DFT results

[r²SCAN+rVV10] isolated Cl2 molecule on defect-free, free-standing hexagonal bilayer SiO2, at the transition state for passing through (remark: within the noise): imaginary wavenumber of the unstable mode along the path with the membrane kept stationary = 96 cm⁻¹